Computed values

1. BaGaSnH in P3m1, at 300 K: DFT-r2SCAN a-axis phonon thermal conductivity κ_ph 8.5 W/(m·K), lattice thermal conductivity along the b axis 8.5 W/(m·K), lattice thermal conductivity along [001] 5.3 W/(m·K)
2. In₃AsS₃ in #8, electrons: r2SCAN+SOC (remark: The undoped crystal's own electrons and holes change the coefficient by 10 μV/K or more up to 10¹⁸ per cm³ at 900 K, and the second set's often at heavier doping and lower temperature too. Those values hang on the gap, and on giving electrons and holes the same relaxation time. r2SCAN usually makes a gap too narrow. HSE06 gives these bands a gap of 1.25 eV) S (300 K, doping 1e+18 cm⁻³) -253 μV/K, S (300 K, doping 1e+19 cm⁻³) -95 μV/K, S (300 K, doping 1e+20 cm⁻³) -27 μV/K